Simulation summary

CdF₂, atomically thin sheet, ε = +3.2% along the shortest lattice translation, zero transverse strain | PBE | lowest zone-center optical phonon frequency (negative if imaginary) 219.7 1/cm
CoCuNb₂ (P4/mmm, tetragonal) | PBE | average DOS within approximately ±0.2 eV of the Fermi level 0.739 states/eV per atom | average Fermi velocity 3.608 10⁵ m/s | spin polarisation of the electronic states near the Fermi level 7.41 % | maximum local spin moment 1.360 μB
Ge₂Sc₂Se₅ (P-3m1, trigonal) | r2SCAN | computed minimum vertical band gap 0.996 eV
H₂SiTe (P4/mmm, tetragonal) | PBE (remark: without LO-TO splitting) | highest-frequency Γ mode without LO–TO splitting 1194 1/cm
ordered Ga₁.₅Al₀.₅O₃ (R3, rhombohedral) | PBE | lattice constant a 5.001 Å | unit cell dimension c 13.51 Å | D_calc 5.656 g/cm3 | mean nearest-neighbour distance 1.927 Å | minimum distance from O to its nearest neighbors 1.897 Å | longest O bond length in the first coordination shell 2.128 Å
ordered Ta₀.₅Nb₀.₅N (P-6m2, hexagonal) | PET-OMat-S (machine-learned potential) | bulk elastic modulus 329 GPa
TaNb2CO2 (Cm), on the lattice of TaNb2CN2 | PBE | mean nearest-neighbour distance 2.211 Å | ⟨dNN⟩ (O site, 6-fold coordination) 2.261 Å
zinc-blende CuCl (F-43m) | r2SCAN | D_calc 4.276 g/cm3 | mean nearest-neighbour distance 2.320 Å | lattice constant a 5.357 Å | ⟨dNN⟩ (Cl site, 4-fold coordination) 2.320 Å [expt.: density = 4.14 g/cm³ (nantokite, measured specific gravity), a = 5.4 Å (sphalerite)]
As₂CuI₂Ir (P2₁/c, monoclinic) | LDA | average DOS within approximately ±0.4 eV of the Fermi level 0.493 states/eV per atom
bridgmanite (MgSiO3) (Pnma) | HSE06@PBE | computed minimum vertical band gap 7.917 eV [expt.: MgSiO3 (enstatite, Pbca): band gap = 8.8 eV (300 K, normal-incidence specular reflectance)]
ordered Mg₀.₂₅Cd₀.₅Zn₀.₂₅Te (Cm, monoclinic), under uniaxial strain of +0.5% in the [001] direction | LDA | hole conductivity effective mass (directional harmonic mean) 0.186 m₀
Cl₆Cs₂GaLi (Fm-3m, cubic) | PBE (remark: doubtful) | hole conductivity effective mass (directional harmonic mean) 1.584 m₀